Simulation summary

CuAu-I ordered InGaAs2, vacancy–silicon complex (V_{Ga}–Si_{Ga}), chemically ordered alloy, most stable configuration at every charge state
functional: HSE06 hybrid DFT
remark: not checked against measurements
relaxation volume ΔV_rel of the -1 charge state, Fermi energy at the valence band edge: -16.2 Å³
relaxation volume ΔV_rel of the -1 charge state, Fermi energy at the conduction band edge: -32.9 Å³
slope of defect formation energy vs. (001) biaxial tensile strain, charge state -1, Fermi level at VBM: 45 meV/%
lower limit over orientations of the formation energy vs. tensile strain slope, [100] uniaxial stress in the tetragonal setting, charge -1, Fermi energy at the valence band edge: 17 meV/%
maximum strain derivative of the defect formation energy over orientations, uniaxial tension along [100] of the tetragonal cell, charge state -1, Fermi level at the VBM: 28 meV/%

MoSi2 (I4/mmm), randomly placed P atoms on Si sites, 3.2 per 100 lattice sites, or 5% of the Si sites, atoms at rest, averaged over directions
functional: LDA + Kubo-Greenwood on PBEsol geometries
remark: not checked against measurements; over 15% unsure, as the sampled cells differ; the extrapolation to zero broadening is over 20% unsure; unreliable and perhaps mostly an artifact, as the method gives even the perfect crystal a sizable resistivity; the host has few or slow carriers, so it may be off severalfold
residual resistivity ρ0: 12.1 μΩ-cm
concentration-normalised residual resistivity of the defects: 3.8 μΩ cm per % of sites